First-principles data

r2SCAN's bands with HSE06's correction to the gap (with spin-orbit coupling) run on Cs2CuSb (Cmcm, No. 63), temperature: 600, doping: 20 finished: computed CBM − VBM energy difference with spin-orbit interaction (negative for overlap) = 1.83 eV